{"compound": "AgP2", "space_group": "P21/c", "system": "neutral P interstitial, 24-atom cell, P-rich", "method": "PET-OMat-S (machine-learned potential)", "energy of formation [eV]": 2.08}
{"compound": "TiWAl6", "space_group": "C2/m", "system": "neutral C interstitial, 24-atom cell, from the pure elements", "method": "SCAN", "remark": "doubtful: it includes the strain energy of another functional's geometry", "energy of formation [eV]": 1.19}
{"compound": "AlInS3", "space_group": "P63/mmc, no. 194", "system": "neutral lithium interstitial, 30-atom cell, from the pure elements", "method": "DFT (PBEsol)", "energy of formation [eV]": -0.40}
{"compound": "Hg3STe2", "space_group": "P3m1, no. 156", "system": "neutral mercury vacancy defect (next to 4 Te), 24-atom cell, from the pure elements", "method": "DFT (PBE)", "remark": "doubtful", "energy of formation [eV]": 1.28}
{"compound": "NbP", "space_group": "I41md, no. 109", "system": "neutral niobium vacancy defect, under +1% of biaxial strain in the (001) plane, 36-atom cell, P-rich", "method": "SevenNet-0 (machine-learned potential)", "energy of formation [eV]": 0.31}
{"compound": "Sn2AuCoHf2", "space_group": "R3m, no. 160", "system": "neutral hafnium vacancy defect (10-fold site), 24-atom cell, from the pure elements", "method": "MACE-MPA-0+D3(BJ) (machine-learned potential)", "energy of formation [eV]": 3.11}
{"compound": "ordered Hf0.75Zr0.25O2", "space_group": "I-42m, no. 121", "system": "neutral oxygen vacancy defect (next to 2 Hf), 24-atom cell, from the pure elements", "method": "BLYP", "energy of formation [eV]": 6.22}
{"compound": "Al4GeO8", "space_group": "C2/m", "system": "neutral Al vacancy (4-fold site), 26-atom cell, from the pure elements", "method": "DFT-LDA", "remark": "doubtful: it includes the strain energy of another functional's geometry", "energy of formation [eV]": 13.16}
{"compound": "ordered MoS0.75Se0.75Te0.5", "space_group": "Pm, no. 6", "system": "neutral molybdenum vacancy defect (site 1 of 4), 24-atom cell, from the pure elements", "method": "PET-MAD-S 1.6+D3(BJ) (machine-learned potential)", "energy of formation [eV]": 5.10}
{"compound": "InScO3", "space_group": "P63/mmc, no. 194", "system": "neutral indium vacancy defect, 30-atom cell, from the pure elements", "method": "DFT (PBE)", "energy of formation [eV]": 8.06}
{"compound": "ordered Si0.5Ge2.5N4", "space_group": "Cc, no. 9", "system": "neutral germanium vacancy defect (site 5 of 5), 28-atom cell, from the pure elements", "method": "PBE+D3(BJ)", "remark": "doubtful: it includes the strain energy of another functional's geometry", "energy of formation [eV]": 8.68}
{"compound": "AlPS2Se2", "space_group": "P-4, no. 81", "system": "neutral antisite aluminum on the phosphorus sublattice, 24-atom cell, from the pure elements", "method": "PBE+D3", "remark": "doubtful: it includes the strain energy of another functional's geometry", "energy of formation [eV]": 0.11}